Crystal & Space group & System & Functional & Remark & Result \\
\hline
tetragonal TlYW2O8 (118) surface & I-4, #82 & - & r²SCAN & perhaps lowered by a distortion & surface energy σ 0.33 J/m^2 \\
hexagonal K3Na3AlO4F & P63mc, #186 & - & r²SCAN & - & calculated Eg^dir 3.39 eV \\
monoclinic MgZnBeTe3 (310) surface & Cc, #9 & - & r²SCAN & - & surface energy σ 0.32 J/m^2 \\
SnB2O4 & Pbcn & - & HSE & - & calculated Eg^dir 3.62 eV; calculated band gap with SOC 3.58 eV; mass density 4.08 g/cm^3; energy above the lowest-energy combination of other phases 56 meV per atom \\
tetragonal CuAl2O4 & I41/amd, #141 & - & r²SCAN+U+rVV10 & - & G 95 GPa; E 248 GPa \\
rhombohedral CsB4O6 & R-3, #148 & - & r²SCAN & - & formation energy from the elements -2.44 eV per atom \\
hexagonal ErGaO3 & - & interstitial H & the study of a defect (r²SCAN, against HSE06's band edges) & - & defect formation energy at mid-gap under the most favorable growth conditions 0.44 eV \\
orthorhombic ordered WTe0.5Se1.5 & Cmce, #64 & - & r²SCAN+rVV10 & - & formation energy from the elements -0.46 eV per atom \\
W3B2S9 & P-62m & - & HSE06+D3 & - & calculated energy gap 1.08 eV \\
orthorhombic KCaSF & Pnma, #62 & - & r²SCAN & - & bulk modulus 28 GPa \\
Ni2GaGe2 & P-3m1 & interstitial He & r²SCAN & - & change in total magnetic moment of the cell on adding one He atom 0.00 μ_B \\
monoclinic Ba3HfO4(O2) & P2/m, #10 & - & DD-RSH-CAM with spin-orbit coupling & - & calculated energy gap 5.06 eV \\
tetragonal BaLaMgAsO6 & P42/mmc, #131 & - & HSE & - & calculated Eg^dir 4.62 eV; calculated band gap with SOC 4.61 eV \\
monoclinic Hg17Te2 & Pm, #6 & - & r²SCAN+rVV10 & with most of the surface rearranged & ⟨γ⟩_Wulff 0.42 J/m^2; equilibrium crystal shape (ECS) flatness 1.03; elongation of the equilibrium morphology 1.13; formation energy of a 5 nm nanoparticle 0.093 eV per atom \\
trigonal Zr8O2N7 & P-3m1, #164 & - & r²SCAN & - & formation energy from the elements -2.19 eV per atom \\
orthorhombic CuInZrS3 (010) surface & Cmcm, #63 & - & r²SCAN & - & surface energy σ 0.17 J/m^2 \\